DFT results

compound, space group, system, functional, result
beta-Ge3N4, -, +2% equibiaxial strain in (0001), r²SCAN+D3(BJ), m_e* 0.24 m₀
CdBe4S3Se2, R3m, -, r²SCAN+rVV10, m_e* 0.54 m₀
AlGaInN3, No. 156, "biaxially strained by +1.5% in the (0001) plane, cell otherwise fixed", DFT (PBEsol), E_strain 6.417 meV/atom; half-trace of the in-plane stress tensor (compression negative) 5.555 GPa
InAlAsBi, Pm, -, r2SCAN meta-GGA, bulk modulus K 50 GPa